clean strained Si(001)-(2×1), ε_∥ = −1.5%, neutral Sb atom on Si's site, surface supercell of 2.29 nm²; r2SCAN+rVV10 (remark: this method missed its lab check; may include the trapping of the dopant's carrier; the reference's carrier lies at the surface, so it depends on that one's depth); layer-9-to-layer-2 segregation energy, negative values favour segregation -0.56 eV
clean Si(001)-2x1, P top layer, neutral S atom on Si's site, surface supercell of 2.36 nm²; RPBE//r2SCAN+rVV10 (remark: r2SCAN+rVV10 missed its lab check; includes a rearrangement of the surface; may include the trapping of the dopant's carrier); layer-9-to-layer-2 segregation energy, negative values favour segregation -0.57 eV; E_seg(9→3), inter-row site, negative = favourable -0.06 eV
clean Si(001)-2x1, As top layer, neutral S atom on Si's site, surface supercell of 2.36 nm²; RPBE//r2SCAN+rVV10 (remark: r2SCAN+rVV10 missed its lab check; includes a rearrangement of the surface; may include the trapping of the dopant's carrier); layer-9-to-layer-2 segregation energy, negative values favour segregation -0.41 eV; E_seg(9→3), inter-row site, negative = favourable -0.01 eV; E(layer 3, under a dimer row) − E(layer 9) -0.18 eV
clean Si(001)-2×1, with its top layer of Ge, neutral Te atom on Si's site, 2.36 nm² cell; rev-vdW-DF2//r2SCAN+rVV10 (remark: r2SCAN+rVV10 missed its lab check; may include the trapping of the dopant's carrier); layer-9-to-layer-2 segregation energy, negative values favour segregation -1.76 eV; E_seg(9→3), inter-row site, negative = favourable -0.64 eV; E(layer 4, between dimer rows) − E(layer 9) -0.53 eV; layer-9-to-layer-6 segregation energy, negative values favour segregation -0.21 eV